Simulation summary

Li2YSbSe4 (P2/m) by r²SCAN+D3(BJ)-ATM → computed band gap 1.37 eV
Ca2GeSe4 (Ama2) by HSE → computed band gap 2.60 eV
Sc-Ag-Ga compound Sc₂AgGa₃ (Pmm2, No. 25), at a pressure of 4 GPa by HSE → computed band gap 0.00 eV
niobium molybdenum nitride NbMoN (P4/nmm, No. 129) by HSE12+SOC → computed band gap 0.00 eV
InGaS2Te (Cc) by optPBE-vdW → computed band gap 1.56 eV
Ta2NbIr (P4/mmm) by HSE → computed band gap 0.00 eV
Ti-Pd compound Ti₅Pd (P4/mmm, No. 123) by HSE → computed band gap 0.00 eV
ordered Cd₀.₄Zn₀.₆Se (I-4m2, No. 119) by WC → computed band gap 0.74 eV